Computed values

[DFT (r2SCAN)] Ta3W2Mo4 [P-3m1], neutral W vacancy, 36-atom cell, from the pure elements: ΔEf = 5.00 eV
[DFT (r2SCAN)] NaAlP2Se6, neutral Al-on-Na antisite defect in a sheet, relative to the pure elements, supercell of 40 atoms (remark: doubtful): ΔEf = 3.01 eV